W–O scission by 2 HF(aq) in the WO2(OH)-OWO2OH cluster representing WO3, 3 further explicit waters, etchant at 1 mol/L, its parts already together, a path on which the metal first binds the new group
functional: ωB97M-V/SMD//B3LYP-D4
remark: this method missed its lab check; rough, as its top isn't a saddle; the metal has fewer neighbors than in many solids, so may react far more easily than its film; the metal may hold too few waters; ωB97M-V's barriers on metals are below measured ones; forms with a further bridge, which can be much lower, were left out
in vacuo electronic energy contribution to the free energy of activation at 25 °C: 3.8 kJ mol⁻¹
ΔΔG‡_solv (continuum model, 25 °C): 42.4 kJ mol⁻¹
ZPE correction to the activation free energy at 25 °C: -2.8 kJ mol⁻¹
thermal enthalpy contribution to ΔG‡ at 25 °C: -1.3 kJ mol⁻¹
entropic contribution (−TΔS‡) to the Gibbs free energy of activation at 25 °C: 4.4 kJ mol⁻¹

OH⁻ attack in aqueous solution that breaks the Si–Si bond of SiH(OH)-Si on a (100)-type edge of a ten-atom silicon cage passivated with hydrogen, 3 further explicit waters, etchant at 1 mol/L, associative path
functional: ωB97M-V/SMD//B3LYP-D4
remark: this method missed its lab check
in vacuo electronic energy contribution to the free energy of activation at 25 °C: 33.0 kJ mol⁻¹
ΔΔG‡_solv (continuum model, 25 °C): 15.2 kJ mol⁻¹
ZPE correction to the activation free energy at 25 °C: 0.1 kJ mol⁻¹
thermal enthalpy contribution to ΔG‡ at 25 °C: -5.1 kJ mol⁻¹
entropic contribution (−TΔS‡) to the Gibbs free energy of activation at 25 °C: 13.8 kJ mol⁻¹

reaction in which H2O2 oxidizes the Si–Ge bond of Si(OSiH3)(GeH3)2-GeH3, a molecular model of SiGe underneath its native oxide, in water, 3 further explicit waters, etchant at 1 mol/L, multistep oxidation
functional: ωB97M-V/SMD//B3LYP-D4
remark: this method missed its lab check; ωB97M-V's barriers for Ge and SiGe are far above those from measured etch rates
in vacuo electronic energy contribution to the free energy of activation at 25 °C: 21.3 kJ mol⁻¹
ΔΔG‡_solv (continuum model, 25 °C): 24.5 kJ mol⁻¹
ZPE correction to the activation free energy at 25 °C: -0.9 kJ mol⁻¹
thermal enthalpy contribution to ΔG‡ at 25 °C: -3.9 kJ mol⁻¹
entropic contribution (−TΔS‡) to the Gibbs free energy of activation at 25 °C: 62.6 kJ mol⁻¹

aqueous-phase reaction SiH3-SiH3 + HF2⁻ (Si–Si cleavage, Si cluster model), 3 further explicit waters, etchant at 1 mol/L, associative path
functional: ωB97M-V/SMD//B3LYP-D4
remark: this method missed its lab check
in vacuo electronic energy contribution to the free energy of activation at 25 °C: 16.1 kJ mol⁻¹
ΔΔG‡_solv (continuum model, 25 °C): 26.2 kJ mol⁻¹
ZPE correction to the activation free energy at 25 °C: 4.2 kJ mol⁻¹
thermal enthalpy contribution to ΔG‡ at 25 °C: 2.9 kJ mol⁻¹
entropic contribution (−TΔS‡) to the Gibbs free energy of activation at 25 °C: 39.6 kJ mol⁻¹

Si–H bond cleavage by water, assisted by aqueous NH3, in Si(SiH3)3-H (a cluster model of Si), 3 further explicit waters, etchant at 1 mol/L, associative path
functional: ωB97M-V/SMD//B3LYP-D4
remark: this method missed its lab check
in vacuo electronic energy contribution to the free energy of activation at 25 °C: 74.4 kJ mol⁻¹
ΔΔG‡_solv (continuum model, 25 °C): -17.2 kJ mol⁻¹
ZPE correction to the activation free energy at 25 °C: -5.3 kJ mol⁻¹
thermal enthalpy contribution to ΔG‡ at 25 °C: -2.1 kJ mol⁻¹
entropic contribution (−TΔS‡) to the Gibbs free energy of activation at 25 °C: 59.1 kJ mol⁻¹

aqueous Si–Si hydrolysis of the silicon model cluster Si(OH)2F–SiH3, 3 further explicit waters, in pure water, associative path
functional: ωB97M-V/SMD//B3LYP-D4
remark: this method missed its lab check
in vacuo electronic energy contribution to the free energy of activation at 25 °C: 105.6 kJ mol⁻¹
ΔΔG‡_solv (continuum model, 25 °C): -62.8 kJ mol⁻¹
ZPE correction to the activation free energy at 25 °C: -0.7 kJ mol⁻¹
thermal enthalpy contribution to ΔG‡ at 25 °C: -1.0 kJ mol⁻¹
entropic contribution (−TΔS‡) to the Gibbs free energy of activation at 25 °C: 43.2 kJ mol⁻¹

aqueous Si-H hydrolysis of the SiGe model cluster Si(GeH3)(OH)2-H by H2O, 3 further explicit waters, in pure water, associative path
functional: ωB97M-V/SMD//B3LYP-D4
remark: this method missed its lab check
in vacuo electronic energy contribution to the free energy of activation at 25 °C: 38.4 kJ mol⁻¹
ΔΔG‡_solv (continuum model, 25 °C): 17.3 kJ mol⁻¹
ZPE correction to the activation free energy at 25 °C: -1.4 kJ mol⁻¹
thermal enthalpy contribution to ΔG‡ at 25 °C: -3.6 kJ mol⁻¹
entropic contribution (−TΔS‡) to the Gibbs free energy of activation at 25 °C: 49.9 kJ mol⁻¹

Ge wet-etch step modeled by Ge-Ge cleavage of the GeH(GeH3)2-GeH3 cluster with HF in water, 3 further explicit waters, etchant at 1 mol/L, direct path with no adduct
functional: ωB97M-V/SMD//B3LYP-D4
remark: this method missed its lab check; ωB97M-V's barriers for Ge and SiGe are far above those from measured etch rates
in vacuo electronic energy contribution to the free energy of activation at 25 °C: 155.8 kJ mol⁻¹
ΔΔG‡_solv (continuum model, 25 °C): -34.2 kJ mol⁻¹
ZPE correction to the activation free energy at 25 °C: -6.6 kJ mol⁻¹
thermal enthalpy contribution to ΔG‡ at 25 °C: 2.2 kJ mol⁻¹
entropic contribution (−TΔS‡) to the Gibbs free energy of activation at 25 °C: 47.4 kJ mol⁻¹